DFT results

Calculations on S1 Se1 Zn2 (P3m1, no. 156) with DFT-PBE yield a bulk modulus of 63 GPa.